Formula  System  Theory  Remark  Result
BCl3 on W(110) bearing a (2×1) half layer of O at threefold sites  molecularly adsorbed at 0.88 per nm²  rev-vdW-DF2  at best metastable, as a reacted form is lower in r2SCAN+rVV10  length of the shortest adsorbate-to-surface B-O bond 1.45 angstrom
BBr3 adsorbed on α-cristobalite SiO2(101) with 4.9 single silanols per nm²  coverage 0.61 per nm², intact  r²SCAN+rVV10  -  length of the shortest adsorbate-to-surface B-O bond 1.55 angstrom; shortest H···Br hydrogen-bond distance (surface O-H donor) 2.35 angstrom; largest Δd(B-Br) on adsorption 0.120 angstrom
BCl3 on an amorphous Si2N2O substrate functionalized with NH2 (1.7/nm²), OH (3.4/nm²) and NH (3.4/nm²)  molecularly adsorbed at 0.85 per nm²  r²SCAN+rVV10  one small patch, and a learned potential made the glass; the surface is metastable, as it has a lower form; a bond of the surface opens  length of the shortest adsorbate-to-surface B-O bond 1.40 angstrom; shortest H···Cl hydrogen-bond distance (surface N-H donor) 2.11 angstrom; largest Δd(B-Cl) on adsorption 0.210 angstrom
BCl3 on an amorphous Al2O3 film surface with [OH] = 7.2 nm⁻²  molecularly adsorbed at 0.90 per nm²  r²SCAN+rVV10  one small patch, and a learned potential made the glass; the surface is metastable, as it has a lower form; a bond of the surface opens  length of the shortest adsorbate-to-surface B-O bond 1.49 angstrom; shortest H···Cl hydrogen-bond distance (surface O-H donor) 2.42 angstrom; largest Δd(B-Cl) on adsorption 0.147 angstrom
BMe3 adsorbed on amorphous HfO2 with 6.7 OH per nm²  coverage 0.84 per nm², intact  r²SCAN+rVV10  one small patch, and a learned potential made the glass  length of the shortest adsorbate-to-surface B-O bond 1.65 angstrom; largest Δd(B-C) on adsorption 0.051 angstrom
BF3 adsorbed on Ir(111), with a quarter layer of O in fcc hollows (2×2)  coverage 0.98 per nm², intact  rev-vdW-DF2  a bond of the surface opens  length of the shortest adsorbate-to-surface B-O bond 1.51 angstrom
adsorbed BCl3 on the O-terminated TiN(111) surface, where O fully occupies the next N layer and every third O carries one H  molecularly adsorbed at 1.08 per nm²  r²SCAN+rVV10  an idealized termination  length of the shortest adsorbate-to-surface B-O bond 1.47 angstrom; shortest H···Cl hydrogen-bond distance (surface O-H donor) 1.98 angstrom; largest Δd(B-Cl) on adsorption 0.145 angstrom